melt-quenched amorphous InGaZnO4 (quench rate 270 K/ps), O atom (neighbours Ga at 2.04 Å (which has 5 O), Zn at 2.10 Å (5 O), In at 2.25 Å (5 O), In at 2.29 Å (5 O); 3.76 Å from the defect) at an O vacancy holding one H (charge -1; as H on metal; the missing O was bonded to 2 In and 2 Zn; nearest metals Zn at 1.9 Å, In at 2.0 Å, In at 2.5 Å, Zn at 2.8 Å and In at 3.5 Å) / LAK on r²SCAN geometries (remark: such values missed their lab check; a learned potential made the glass; metals trap two of the electrons, and in HSE06 such forms are almost never as stable as charge +1; includes a lasting rearrangement of the glass) / oxygen-17 quadrupolar coupling C_Q -2.29 MHz / electric field gradient asymmetry parameter 0.26